Q: What does r2SCAN give for CsCeZnS₃ (No. 63) (elements: metals)?
A: The lowest E_f (antisite pair) is 2.15 eV.

Task: estimate the r2SCAN+rVV10 result for BaCdTiTe₄ (No. 40).
Answer: K_0 25 GPa

Q: What does r2SCAN give for Li3Mg2TaO6 (C2/m)?
A: The formation energy from the elements is -2.78 eV atom⁻¹.

Q: What does r2SCAN give for Ti₂PdHg (No. 129)?
A: The mass per unit volume is 9.66 g/cm³, the decomposition energy (negative if stable) is 39 meV per atom, the cohesive energy per atom is 3.79 eV atom⁻¹ and the Fermi-level density of states is 0.64 per eV per atom.

Q: What does HSEsol give for Li₂BeGeS₄ (No. 31)?
A: The volume is 17.9 Å^3/atom.

Task: estimate the G0W0 from r2SCAN (with r2SCAN's spin-orbit coupling added) result for GaSi₃C₃N (No. 38).
Answer: computed min. direct gap (G0W0, incl. SOC) 2.67 eV and computed E_g,dir − E_g (G0W0+SOC) 0.01 eV

Q: What does r2SCAN+U give for Cu5ZnGe5O14(CO4) (P1)?
A: The mass per unit volume is 3.58 g/cm³.

Task: estimate the r2SCAN+rVV10 result for LiLaMo₆Se₆S₂ (No. 1).
Answer: magnetic moment 0.00 μ_B/atom